First-principles data

zinc-blende SiGe (F4̄3m), interstitial C, an ordered alloy, charge -1, spin 1/2, about Cs symmetry, nucleus: Ge with 4 Si at 2.42 to 2.51 Å, 3.45 Å from the atom with the most spin by HSE06 (remark: the isotropic part lacks core polarization) → isotropic ⁷³Ge hyperfine coupling a -37.2 MHz, axial ⁷³Ge hyperfine coupling b (A∥ = a + 2b) 1.05 MHz